Simulation summary

Compound & Case & Theory & Remark & log10 of the uptake rate ratio of Ru(0001) to SiOCH at 150 °C & log10 of the uptake rate ratio of Ru(0001) to SiOCH at 250 °C \\
\hline
pristine Ru(0001) against a methylated amorphous SiO$_2$ model of SiOCH bearing 2.8 Si-CH$_3$ and 1.4 OH groups per nm² & initial uptake of bis(ethylcyclopentadienyl)ruthenium after the inhibitor butylphosphonic acid (100 Pa; a full layer wherever it stays), precursor at 10 Pa & transition-state theory on rev-vdW-DF2//r²SCAN+rVV10 (no better than guessing on published processes) & this method missed its lab check on sticking probabilities; first steps on ideal surfaces, not a film's selectivity; one patch of a glass that a learned potential made; the slab may have a lower form; this approach missed its lab check on selectivity; uptake on Ru(0001) may be too low & -68.2 & -55.5 \\